Computed values

At the r²SCAN+rVV10 level, Mn₂VSbTe₂ (space group Cmcm) shows a density of 6.58 g/cm³, an energy above competing phases of 65 meV/atom, a cohesive energy of 3.67 eV/atom and a states at Fermi level of 0.37 per eV per atom. At the r²SCAN+U level, SrCoO2F (space group Imma) shows a density of 5.49 g/cm³ and a states at Fermi level of 0.056 per eV per atom. At the r²SCAN+rVV10 level, Ca₄PbTe₅ (space group I4/m) shows a density of 5.13 g/cm³, an energy above competing phases of 10 meV/atom and a cohesive energy of 4.08 eV/atom. At the r²SCAN+rVV10 level, HgS (space group C2/c) shows a density of 7.94 g/cm³ and a cohesive energy of 2.12 eV/atom. In the lab, HgS (cinnabar, P3121) shows a density of 8.09 g/cm³. In the lab, HgS (phase not stated) shows a cohesive energy of 2.04 eV per atom (298 K). At the r²SCAN level, FePd₃GaAl₃ (space group R3m) shows a density of 7.88 g/cm³, an energy above competing phases of 84 meV/atom, a cohesive energy of 4.46 eV/atom and a states at Fermi level of 0.38 per eV per atom. At the r²SCAN+rVV10 level, InGeTe3 (space group P-31m) shows a density of 5.94 g/cm³, an energy above competing phases of -25 meV/atom and a cohesive energy of 3.11 eV/atom. According to r²SCAN+rVV10, GaHfSbO6 (space group P321) has a density of 7.76 g/cm³, an energy above competing phases of 15 meV/atom and a cohesive energy of 5.81 eV/atom. At the r²SCAN level, BiVO4 (space group Ama2) shows a density of 5.02 g/cm³, an energy above competing phases of 152 meV/atom and a cohesive energy of 5.02 eV/atom. In experiments on BiVO4 (pucherite, Pbcn), the density is 6.63 g/cm³ (calculated from unit cell, X-ray). According to r²SCAN, Ba₂SrGe₂ (space group P2₁/c) has a density of 4.72 g/cm³, an energy above competing phases of 41 meV/atom, a cohesive energy of 3.37 eV/atom and a states at Fermi level of 0.43 per eV per atom. According to r²SCAN, ThTi6N2 (space group P-421m) has a density of 6.39 g/cm³, a cohesive energy of 5.79 eV/atom and a states at Fermi level of 0.634 per eV per atom. According to r²SCAN+rVV10, Te₂Se₂O₃ (space group P2₁) has a density of 5.14 g/cm³, an energy above competing phases of 33 meV/atom and a cohesive energy of 3.40 eV/atom. At the r²SCAN+rVV10 level, BiAl₃Te₆ (space group P1) shows a density of 5.34 g/cm³, an energy above competing phases of 29 meV/atom and a cohesive energy of 3.31 eV/atom.